Computed values

holmium erbium rhenium boride (HoErReB₆) (Pbam, No. 55), (0 4 1) slab; r2SCAN+rVV10; electron work function: 3.95 eV
LaNd2Ir (Pnma), (010) surface; RPBE; O adsorption energy (RPBE): -2.84 eV; N adsorption energy (RPBE): -1.79 eV; ΔE_N* − ΔE_O* (RPBE): 1.05 eV
Bi₆Zn₂Te₄Se₂S₅ (P3̄m1, No. 164); r2SCAN+rVV10; enthalpy of formation: -0.45 eV atom⁻¹
bismuth zinc tin oxide (Bi₂ZnSnO₈) (C2/c, No. 15); r2SCAN meta-GGA; elastic shear modulus: 62 GPa; E-modulus: 164 GPa
Na23AuSi12O36 (P1); HSE06 hybrid DFT; enthalpy of formation: -2.37 eV atom⁻¹
intermetallic IrPtCu₂Be₄ (I4/mmm, No. 139); r2SCAN meta-GGA; V/N: 10.4 Å3/atom
calcium lanthanum iron arsenide (Ca₃LaFe₈As₈) (P222, No. 16); r2SCAN meta-GGA; magnetic moment per atom: 0.00 μB per atom
NaGdGe₃₈Te₈Se₃₂ (P1, No. 1); r2SCAN meta-GGA; V/N: 25.6 Å3/atom
calcium copper oxide (CaCu₂O₃) (Pmmn, No. 59); r2SCAN+U+rVV10; crystallographic density Dx: 5.09 g/cc
intermetallic Hf₂TaW₃ (P6₃/mmc, No. 194); r2SCAN meta-GGA; V/N: 18.6 Å3/atom
CdInAlGeN₄ (Pc, No. 7); r2SCAN+rVV10; magnetic moment per atom: 0.00 μB per atom
Bi₂Ge₃O₉ (P6₃/m, No. 176); r2SCANh; theoretical direct band gap: 4.56 eV; crystallographic density Dx: 6.19 g/cc; ΔE vs. competing phases: 20 meV atom⁻¹
zinc beryllium sulfide (ZnBeS₂) (Pna2₁, No. 33), Al-on-Zn substitution; r2SCAN, against HSE06's band edges; donor CTL below the CB minimum: 0.87 eV; acceptor CTL w.r.t. VBM: 3.80 eV; depth of the defect's deepest level from the nearer band edge: 0.87 eV
strontium beryllium oxide (SrBe₄O₅) (C2, No. 5); r2SCAN meta-GGA; enthalpy of formation: -2.96 eV atom⁻¹
As₂Se₂S (C2/m, No. 12); r2SCAN+rVV10; crystallographic density Dx: 4.76 g/cc; ΔE vs. competing phases: 36 meV atom⁻¹; crystal binding energy relative to isolated atoms: 3.04 eV atom⁻¹
hexagonal Mn₃Sn; r2SCAN meta-GGA; elastic shear modulus: 49 GPa; E-modulus: 120 GPa
PdP₄F₁₂ (I4̄3m, No. 217); r2SCAN+rVV10; crystallographic density Dx: 2.91 g/cc; ΔE vs. competing phases: 13 meV atom⁻¹; crystal binding energy relative to isolated atoms: 4.18 eV atom⁻¹
TeO3 (R-3c); HSE06 with spin-orbit coupling where it matters, over all directions; electron band mass: 0.51 mₑ
Rb₆Al₃H₄F₁₁ (Pmm2, No. 25); r2SCAN meta-GGA; separation between the STH level and the top of the valence band: 4.65 eV; self-trapping energy of the hole polaron: 1.56 eV
Ti2Ta2O9 (C2/c); r2SCAN meta-GGA; self-trapping energy of the hole polaron: 0.38 eV; separation between the STH level and the top of the valence band: 1.40 eV
scandium rhodium oxide (ScRhO₃) (R3̄, No. 148); r2SCAN meta-GGA; enthalpy of formation: -2.31 eV atom⁻¹
Ba₃(P₂S₆)S (P6₃, No. 173); r2SCAN+rVV10; enthalpy of formation: -1.38 eV atom⁻¹
La3YSe6 (R-3); HSE06 hybrid DFT; theoretical direct band gap: 3.24 eV; theoretical band gap including spin-orbit coupling: 3.11 eV
In4SnTe4 (I-43m); HSE06 hybrid DFT; theoretical direct band gap: 1.48 eV
Pb₂TiOF₆ (C2/m, No. 12); r2SCAN meta-GGA; theoretical E_gap: 3.30 eV
Zr3Mo2Ga3B (P63/mcm); GGA-PBEsol; magnetic moment per atom: 0.00 μB per atom
CrSn₆Ge₆Te₁₃ (P1, No. 1); r2SCAN meta-GGA; largest atom-resolved magnetic moment: 3.44 μB; μ0M: 0.00 T; magnitude of the spin polarisation P at the Fermi energy: 0.00 %; energy gain of the FM state over the most stable alternative spin configuration: -5 meV per magnetic atom
Sb₇Te(011̄5) surface (R3m, No. 160); r2SCAN+D4; surface formation energy: 0.32 J/m²
Au (R-3m); r2SCAN+rVV10; K0: 125 GPa [expt.: Au (fcc, Fm-3m): bulk modulus 173 GPa (293 K, adiabatic, from elastic moduli)]
V5O6 (C2/m); HSE06 hybrid DFT; enthalpy of formation: -2.61 eV atom⁻¹
OsInGa2 (P-421m); r2SCAN+rVV10; magnetic moment per atom: 0.00 μB per atom
intermetallic Nd₅AgCdBi (Fmmm, No. 69); GGA-PBEsol; crystallographic density Dx: 8.18 g/cc; ΔE vs. competing phases: 44 meV atom⁻¹; density of states at the Fermi energy: 1.05 per eV per atom